beta-Ga2O3 (space group C2/m), S on O's site, charge +2, at a 3-fold site of O, C1 symmetry by r²SCAN => d(S–O) at the defect 1.693 Å, total spin moment m$_{spin}$ 0 Bohr magnetons